{"compound": "TiSnPtS₆", "space_group": "Cm", "system": "two-dimensional crystal, 1L", "method": "rVV10", "electron affinity [eV]": 5.42}
{"compound": "OsCd₂C₆N₆", "space_group": "P-31m", "method": "AM05", "theoretical widest gap near the Fermi level [eV]": 2.464, "theoretical gap between filled and empty levels [eV]": 2.464}
{"compound": "KRhF₆(11-20)", "space_group": "R-3", "system": "11.2 Å thick layer", "method": "HSE12s", "largest spin moment on one atom [μB]": 1.290}
{"compound": "Sr₂Rh₄AgSn₃", "space_group": "P-4m2", "system": "neutral Ag antisite on the Rh site (site 2 of 3), 30-atom host supercell", "method": "HSE06", "density of states within about 0.4 eV of the Fermi level [states/eV per atom]": 0.380}
{"compound": "La₂ScPt₄Ga₃", "space_group": "P-4m2", "system": "neutral Pt monovacancy (site 2 of 3), 30-atom host supercell", "method": "PBEsol", "density of states within about 0.4 eV of the Fermi level [states/eV per atom]": 0.673}
{"compound": "La₃CuAl₃Si₂", "space_group": "P31m", "system": "neutral Al monovacancy, 27-atom host supercell", "method": "PBEsol", "density of states within about 0.4 eV of the Fermi level [states/eV per atom]": 0.501}
{"compound": "Ca3Cu2Zn2Sb4", "space_group": "P-3m1", "method": "LDA", "density of states within about 0.4 eV of the Fermi level [states/eV per atom]": 0.114}
{"compound": "Ga3Al3NAs5", "space_group": "Pm", "system": "neutral N-on-Ga antisite (site 1 of 3), 24-atom cell", "method": "PBEsol", "density of states within about 0.4 eV of the Fermi level [states/eV per atom]": 0.107}
{"compound": "Sc₅GeSe₅(100)", "space_group": "C2/m", "system": "11.4 Å thick layer", "method": "r2SCAN+SOC", "work function [eV]": 3.77}
{"compound": "perovskite RbUO₃", "system": "Cs at the Rb position, 1 out of 8", "method": "Hartree-Fock", "net spin moment of the cell [μB]": 8, "largest spin moment on one atom [μB]": 0.908}
{"compound": "Y3FeAl3Sn2", "space_group": "P-62m", "method": "PET-OMat-S (machine-learned potential)", "elastic constant C44 [GPa]": 71.58, "Poisson's ratio (Hill average)": 0.253, "longitudinal speed of sound in a polycrystal [km/s]": 4.845, "transverse speed of sound in a polycrystal [km/s]": 2.788, "elastic Debye temperature [K]": 330.2}
{"compound": "Ge₂O₃", "system": "neutral Ge monovacancy (3-fold site) in a sheet, 30-atom host supercell", "method": "r2SCAN", "electron affinity [eV]": 2.53}
{"compound": "NiSi", "space_group": "Pmmn", "system": "Ga substituting for Ni, 1 in 16", "method": "r2SCAN", "remark": "doubtful: the k-mesh, or the interpolation on it, may be too coarse", "lattice constant a [Å]": 2.970, "lattice constant b [Å]": 3.325}
{"compound": "MnCo", "space_group": "P-3m1", "system": "(10-10) surface, 8.5 Å film", "method": "PBEsol", "remark": "doubtful", "work function [eV]": 4.75}
{"compound": "SrCaMnSe₃", "space_group": "Cmcm", "system": "neutral Mn monovacancy, 36-atom host supercell", "method": "PBEsol", "remark": "not the ground state", "net spin moment of the cell [μB]": 23, "largest spin moment on one atom [μB]": 3.965}
{"compound": "CsYMnBr₆(11-20)", "space_group": "P312", "system": "3.5 Å thick layer", "method": "EV93", "largest spin moment on one atom [μB]": 4.399}
{"compound": "ZnMoO4", "space_group": "P2/c", "system": "(110) surface, 3.6 Å film", "method": "LDA", "remark": "doubtful: it includes the strain energy of another functional's geometry", "surface energy [J/m2]": 0.92}
{"compound": "YCuOSe(100)", "space_group": "P4/nmm", "system": "3.8 Å thick layer", "method": "mBEEF", "remark": "doubtful: it includes the strain energy of another functional's geometry", "surface energy [J/m2]": 0.56}
{"compound": "LaAg₂Al₃", "space_group": "P6/mmm", "system": "neutral Al interstitial, 36-atom host supercell", "method": "r2SCAN", "density of states within about 0.4 eV of the Fermi level [states/eV per atom]": 0.335}
{"compound": "Hf3ZrZn2In5", "space_group": "Pm", "method": "PET-OMat-S (machine-learned potential)", "transverse speed of sound in a polycrystal [km/s]": 2.249, "elastic Debye temperature [K]": 270.4}
{"compound": "MnPt₅P", "space_group": "P4/mmm", "system": "neutral P interstitial, 28-atom host supercell", "method": "HISS", "net spin moment of the cell [μB]": 18.94, "largest spin moment on one atom [μB]": 4.479}
{"compound": "WCo2Al", "space_group": "P4/mmm", "system": "(110) surface, 7.6 Å film", "method": "SOGGA", "density of states within about 0.2 eV of the Fermi level [states/eV per atom]": 0.957}
{"compound": "BaCaMnCoO₅", "space_group": "I4/mmm", "method": "N12", "magnetic moment [μB/atom]": 0.54}
{"compound": "GaAl₂PAs₂(100)", "space_group": "Immm", "system": "5.4 Å thick layer", "method": "vdW-DF-cx", "density of states within about 0.2 eV of the Fermi level [states/eV per atom]": 0.484}